CuBO2 (No. 119) by r²SCAN+U → computed direct gap E_g^dir 2.86 eV
MgBeTeS (R3m) by r²SCAN+rVV10 → computed direct gap E_g^dir 2.96 eV